Calculated properties

r²SCAN with half a core hole gives an O atom (neighbours Ga at 1.86 Å (which has 4 O), Ga at 1.90 Å (5 O), Ga at 1.90 Å (5 O)) in amorphous In-Ga-O with In:Ga = 1:5 (non-defective cell, melt-quench realization 6, spectrum broadened by 1 eV, photon energies calibrated using the experimental ZnO peak) (remark: not checked against measurements; a learned potential made the glass) an O K-edge peak absorption cross section (single peak) of 1.68 Mb. r²SCAN with a full core hole predicts that an O atom (neighbours Ga at 1.85 Å (which has 5 O), Ga at 1.87 Å (4 O), Ga at 2.02 Å (5 O); 1.45 Å from the defect) at an O vacancy (charge +2; the missing O was bonded to 3 Ga; nearest metals Ga at 1.8 Å, Ga at 2.0 Å, Ga at 2.4 Å, Ga at 3.2 Å and Ga at 3.2 Å) in amorphous Ga-Zn-O with Ga:Zn = 5:1 (broadening of 1 eV, energy axis shifted so the ZnO peak matches experiment) (remark: not checked against measurements; a learned potential made the glass) has an O K-edge XAS peak cross-section (1st of 4 peaks) of 1.18 Mb, a σ<sub>abs</sub> at O K-edge peak 2 of 4 of 0.83 Mb, an oxygen K-edge X-ray absorption cross section at peak 3 of 4 of 0.62 Mb and a photoabsorption cross-section σ at O K-edge peak 4 of 4 of 0.43 Mb. r²SCAN with half a core hole predicts that an O atom (neighbours Ga at 1.84 Å (which has 4 O), Ga at 1.87 Å (4 O), Ga at 2.05 Å (5 O), Zn at 2.37 Å (6 O)) in amorphous Ga-Zn-O with Ga:Zn = 2:1 (non-defective cell, melt-quench realization 3, spectrum broadened by 1 eV, photon energies calibrated using the experimental ZnO peak) (remark: not checked against measurements; a learned potential made the glass) has an O K-edge XAS peak cross-section (1st of 2 peaks) of 1.12 Mb and a σ<sub>abs</sub> at O K-edge peak 2 of 2 of 1.28 Mb. r²SCAN with half a core hole gives an O atom (of a hydroxyl; neighbours Ga at 2.00 Å (which has 6 O), In at 2.14 Å (6 O); H at 0.979 Å; 0.98 Å from the defect) at interstitial H (charge +1; as a hydroxyl; nearest metals Ga at 2.5 Å, In at 2.5 Å, Ga at 2.7 Å, In at 2.7 Å and Ga at 3.0 Å) in amorphous In-Ga-O with In:Ga = 3:1 (broadening of 1 eV, energy axis shifted so the ZnO peak matches experiment) (remark: not checked against measurements; a learned potential made the glass; includes a lasting rearrangement of the glass) an O K-edge peak absorption cross section (single peak) of 1.94 Mb. r²SCAN with a full core hole predicts that an O atom (neighbours Zn at 1.95 Å (which has 4 O), Zn at 1.96 Å (4 O), Zn at 2.06 Å (4 O), Zn at 2.10 Å (4 O)) in amorphous In-Zn-O with In:Zn = 1:5 (non-defective cell, melt-quench realization 2, spectrum broadened by 1 eV, photon energies calibrated using the experimental ZnO peak) (remark: not checked against measurements; a learned potential made the glass) has an O K-edge XAS peak cross-section (1st of 4 peaks) of 1.17 Mb, a σ<sub>abs</sub> at O K-edge peak 2 of 4 of 1.03 Mb, an oxygen K-edge X-ray absorption cross section at peak 3 of 4 of 0.43 Mb and a photoabsorption cross-section σ at O K-edge peak 4 of 4 of 0.42 Mb. LAK with a full core hole on r²SCAN geometries gives an O atom (neighbours Zn at 1.93 Å (which has 4 O), In at 2.12 Å (6 O), In at 2.15 Å (6 O), Zn at 2.16 Å (5 O)) in amorphous In-Zn-O with In:Zn = 5:1 (non-defective cell, melt-quench realization 7, spectrum broadened by 1 eV, photon energies calibrated using the experimental ZnO peak) (remark: not checked against measurements; a learned potential made the glass) an O K-edge XAS peak cross-section (1st of 3 peaks) of 0.93 Mb, a σ<sub>abs</sub> at O K-edge peak 2 of 3 of 0.70 Mb and an oxygen K-edge X-ray absorption cross section at peak 3 of 3 of 0.71 Mb. LAK with a full core hole on r²SCAN geometries gives an O atom (neighbours Ga at 1.83 Å (which has 4 O), In at 2.07 Å (4 O), In at 2.13 Å (6 O)) in amorphous In-Ga-O with In:Ga = 1:2 (non-defective cell, melt-quench realization 1, spectrum broadened by 1 eV, photon energies calibrated using the experimental ZnO peak) (remark: not checked against measurements; a learned potential made the glass) an O K-edge XAS peak cross-section (1st of 2 peaks) of 1.35 Mb and a σ<sub>abs</sub> at O K-edge peak 2 of 2 of 0.78 Mb. r²SCAN with half a core hole predicts that an O atom (neighbours Ga at 1.83 Å (which has 4 O), Zn at 1.92 Å (3 O), Zn at 1.92 Å (4 O); 2.86 Å from the defect) at an O vacancy (charge 0; the missing O was bonded to 1 Ga and 2 Zn; nearest metals Ga at 1.5 Å, Zn at 1.6 Å, Zn at 1.7 Å, Zn at 3.5 Å and Zn at 3.6 Å) in amorphous Ga-Zn-O with Ga:Zn = 1:1 (broadening of 1 eV, energy axis shifted so the ZnO peak matches experiment) (remark: not checked against measurements; a learned potential made the glass) has an O K-edge XAS peak cross-section (1st of 4 peaks) of 1.00 Mb, a σ<sub>abs</sub> at O K-edge peak 2 of 4 of 1.01 Mb, an oxygen K-edge X-ray absorption cross section at peak 3 of 4 of 0.64 Mb and a photoabsorption cross-section σ at O K-edge peak 4 of 4 of 0.69 Mb. r²SCAN with a full core hole predicts that an O atom (neighbours Ga at 1.91 Å (which has 5 O), In at 2.06 Å (6 O), In at 2.14 Å (6 O)) in amorphous In-Ga-O with In:Ga = 2:1 (non-defective cell, melt-quench realization 7, spectrum broadened by 1 eV, photon energies calibrated using the experimental ZnO peak) (remark: not checked against measurements; a learned potential made the glass) has an O K-edge XAS peak cross-section (1st of 4 peaks) of 1.06 Mb, a σ<sub>abs</sub> at O K-edge peak 2 of 4 of 0.76 Mb, an oxygen K-edge X-ray absorption cross section at peak 3 of 4 of 0.70 Mb and a photoabsorption cross-section σ at O K-edge peak 4 of 4 of 0.70 Mb. r²SCAN with a full core hole predicts that an O atom (of a hydroxyl; neighbours Zn at 2.04 Å (which has 5 O), In at 2.22 Å (6 O); H at 0.972 Å; 0.97 Å from the defect) at interstitial H (charge +1; as a hydroxyl; nearest metals Zn at 2.5 Å, Ga at 2.6 Å, In at 2.6 Å, Zn at 2.9 Å and In at 3.1 Å) in a-InGaZnO<sub>4</sub> (cooling rate 270 K/ps) (broadening of 1 eV, energy axis shifted so the ZnO peak matches experiment) (remark: not checked against measurements; a learned potential made the glass) has an O K-edge XAS peak cross-section (1st of 2 peaks) of 1.47 Mb and a σ<sub>abs</sub> at O K-edge peak 2 of 2 of 0.93 Mb. r²SCAN with a full core hole predicts that an O atom (neighbours In at 2.02 Å (which has 4 O), In at 2.09 Å (5 O), In at 2.16 Å (5 O); 2.61 Å from the defect) at an O vacancy (charge 0; the missing O was bonded to 1 In, 1 Ga and 1 Zn; nearest metals Zn at 1.6 Å, Ga at 1.6 Å, In at 2.2 Å, Ga at 3.2 Å and Ga at 3.7 Å) in amorphous In-Ga-Zn oxide (In:Ga:Zn = 3:2:1) (1 eV broadening, energy scale calibrated to ZnO's measured peak) (remark: not checked against measurements; a learned potential made the glass) has an O K-edge XAS peak cross-section (1st of 2 peaks) of 0.78 Mb and a σ<sub>abs</sub> at O K-edge peak 2 of 2 of 0.70 Mb. r²SCAN with half a core hole predicts that an O atom (of a hydroxyl; neighbours Zn at 1.95 Å (which has 4 O), Zn at 1.99 Å (4 O), Zn at 2.04 Å (4 O); H at 1.030 Å; 1.03 Å from the defect) at interstitial H (charge +1; as a hydroxyl; nearest metals Zn at 2.4 Å, Zn at 2.6 Å, Zn at 2.6 Å, Zn at 2.6 Å and Zn at 2.7 Å) in amorphous In-Zn-O with In:Zn = 1:2 (broadening of 1 eV, energy axis shifted so the ZnO peak matches experiment) (remark: not checked against measurements; a learned potential made the glass; the structure isn't a minimum in HSE06) has an O K-edge XAS peak cross-section (1st of 2 peaks) of 0.94 Mb and a σ<sub>abs</sub> at O K-edge peak 2 of 2 of 1.26 Mb.